First-principles data

With r2SCAN, we obtain for the hexagonal Hf₆ZnSn₂(10-10) surface (P-62m) (13.2 Å slab) a density of states within about 0.2 eV of the Fermi level of 0.924 states/eV per atom.